DFT results

We ran r2SCAN ΔSCF on r2SCAN+rVV10 geometries on a Xe atom (no bond to the surface) of reacted XeF2 (split into Xe (with no bond to the surface) and 2 × F (on La)) on (0001)-oriented hexagonal La₂O₃ with a hydroxylated surface carrying 10.0 OH sites per nm² (coverage 0.83 × 10¹⁴ cm⁻²) (remark: its lab check passed, but had no case like this; one of several forms of this termination; the surface is metastable, as it has a lower form; other products may be lower; a little less sure, as it converged slowly) and found that its Xe 3d5/2 core-level binding energy (CLBE, from the surface's pre-adsorption vacuum level, aligned to one measured peak) is 674.68 eV.